DFT results

- SnWO5 (Pmn21, #31), (010) plane strained biaxially by -4.5%: DFT (PBEsol) theoretical lowest direct band-gap energy E_dir 1.212 eV
- GaRu2Al (Fm-3m, #225), in the GaNi2Al lattice: PET-OMat-S (machine-learned potential) lowest zone-center optical phonon frequency (negative if imaginary) 207.3 cm^-1
- cubic vanadium nitride: DFT (PBEsol) mean density of states in a window of roughly ±0.2 eV centred on E_F 0.825 states/eV per atom, ⟨v_F⟩ 4.537 10⁵ m/s
- Sn2Si3Ge5 (I-4m2, #119), -0.8% uniaxial deformation along [110]: B3LYP theoretical lowest direct band-gap energy E_dir 1.109 eV
- Cd2PI (R3m, #160), (0001) plane strained biaxially by +0.75%: DFT (PBEsol) lattice parameter a 4.373 Å, unit cell dimension c 22.50 Å, density 5.116 g/cm³, mean nearest-neighbour distance 2.591 Å, minimum first-shell coordination distance d_min of P 2.437 Å, maximum first-shell P–neighbour separation r_max 2.527 Å
- ZrTaWC3 (P-3m1, #164), P-3m1 chemical order, 0% hetero-pairs: PET-MAD-S 1.6 (machine-learned potential) total energy with respect to the P3m1-ordered phase 18.22 meV atom⁻¹
- ZnHfO3 (R3c, #161): HSE06@PBE theoretical lowest direct band-gap energy E_dir 5.418 eV
- In3GaTe4 (I422, #97), (001) plane strained biaxially by +1.5%: PET-MAD-S 1.6 (machine-learned potential) volume 32.9 Å3/atom
- W2Ta3 (Fmmm, #69): PET-OMAD-S (machine-learned potential) (remark: without LO-TO splitting) highest Γ-point phonon frequency 187 cm^-1
- NbOBrI, nanosheet: DFT (PBEsol) effective mass of electrons 0.60 m_e
- Al5NP4 (Imm2, #44), +1.6% uniaxial deformation along [010]: PET-OMAD-S (machine-learned potential) volume 18.0 Å3/atom
- gallium phosphide (R-3m, #166), (11-20)-plane biaxial strain: +1%, cell clamped out of plane: DFT (PBEsol) directional harmonic mean hole mass ⟨1/m_h*⟩⁻¹ 0.208 m_e, energy difference ΔE with respect to the unstrained lattice 2.471 meV atom⁻¹, average in-plane stress (tensile positive) 1.918 GPa [experiment: unstrained GaP (F-43m): hole mass = 0.6 m_e (weighted average)]
- Be2ZnCd3Te6 (P1): DFT (PBEsol) lattice parameter a 7.481 Å, unit-cell parameter b 7.483 Å, unit cell dimension c 7.520 Å, density 5.745 g/cm³, mean nearest-neighbour distance 2.542 Å
- LiAgGeS3 (P21, #4), (001)-plane biaxial strain: +2%, cell clamped out of plane: revPBE+D3(BJ) theoretical lowest direct band-gap energy E_dir 1.653 eV
- thallium(I) selenide, nanosheet: HSE06@PBE theoretical lowest direct band-gap energy E_dir 2.115 eV
- PtPd2NiSi4 (Pm, #6), (001) plane strained biaxially by -2%: DFT-LDA lattice parameter a 5.314 Å, unit-cell parameter b 3.393 Å, unit cell dimension c 5.976 Å, density 8.922 g/cm³, mean nearest-neighbour distance 2.349 Å, minimum first-shell coordination distance d_min of Pd 2.373 Å
- LiCdSn (P63/mmc), on the lattice of LiMgSn: WC (remark: doubtful) mean density of states in a window of roughly ±0.2 eV centred on E_F 0.443 states/eV per atom
- α-SnO (P4/nmm): PBE+D3(BJ) density 6.383 g/cm³, mean nearest-neighbour distance 2.241 Å, lattice parameter a 3.838 Å, unit cell dimension c 4.760 Å, average nearest-neighbor distance at the 4-coordinate Sn site 2.241 Å [experiment: density = 6.45 g/cm³ (tetragonal, 298 K), a = 3.81 Å (tP4)]
- MoTaW2 (Cmm2, #35): DFT (PBEsol) volume 16.0 Å3/atom
- CsPbBr2I (P4/mmm), +1.6% uniaxial strain along [110]: PET-MAD-S 1.6 (machine-learned potential) volume 45.0 Å3/atom
- vanadium pentoxide, nanosheet, in-plane strain: +1.5%, biaxial: HSEsol VBM depth below vacuum 9.83 eV
- Zn2SeTe (P3m1, #156), (11-20) plane strained biaxially by -0.5%: DFT (PBEsol) lattice strain perpendicular to the (11-20) planes 0.417 %
- Ba3ZrTi2O9 (Pmm2): hybrid DFT (HSE06) theoretical band gap 3.63 eV
- Li4V2Ga (Pbam): DFT (PBE) volume 18.4 Å3/atom